Computed values

* Ga5N3As2 (space group R3m), (10-10) in-plane biaxial strain of +2%: hybrid DFT (HSE06) calculated band-gap energy 0.00 eV
* ordered Si0.75Ge0.25S2 (space group I-42m): rVV10 calculated band-gap energy 0.96 eV
* In2TlAl2Sb5 (space group Imm2), at 1.5 GPa: hybrid DFT (HSE06) calculated band-gap energy 0.65 eV
* Ga2AlAsSb2 (space group I-4m2): WC calculated band-gap energy 0.00 eV
* Mg2AgZn3 (space group R-3m): DFT-PBEsol calculated band-gap energy 0.00 eV
* orthorhombic Sb2Se3, (010) in-plane biaxial strain of -1%: PBEsol+D3(BJ) calculated band-gap energy 0.86 eV [lab value: unstrained Sb2Se3 (orthorhombic, Pnma): band gap 1.2 eV (0 K, approximate)]
* Zr3N4 (space group C2/m): hybrid DFT (HSE06) calculated band-gap energy 1.71 eV [lab value: Zr3N4 (phase not stated): band gap 2.2 eV (approximate value)]
* LuAuGe (space group P63mc), under uniaxial strain of +1% in the [1-100] direction: optB88-vdW calculated band-gap energy 0.00 eV
* HfZr2TiO8 (space group P-42m): rev-vdW-DF2 calculated band-gap energy 3.41 eV
* BaBi (space group P-6m2): hybrid DFT (HSE06) (remark: doubtful: so small a gap may close between the k-points) calculated band-gap energy 0.03 eV
* PdNiCuGa (space group I-4m2): optB88-vdW calculated band-gap energy 0.00 eV
* Zn3Al2S5Se (space group R3), (0001) in-plane biaxial strain of -1%: RS-DDH calculated band-gap energy 3.83 eV
* Ni5ZnSe (space group P4/mmm): hybrid DFT (HSE06) calculated band-gap energy 0.00 eV
* Na2SO4 (space group I-42m): DFT (r2SCAN) calculated band-gap energy 5.59 eV
* CuGaSe2 (space group P3m1): r2SCAN+SOC calculated band-gap energy 0.00 eV [lab value: CuGaSe2 (chalcopyrite, I-42d): band gap 1.73 eV (low temperature)]
* Ta2O5 (space group C2/m): mBEEF calculated band-gap energy 2.56 eV [lab value: Ta2O5 (phase not stated): band gap 4.0 eV (approximate)]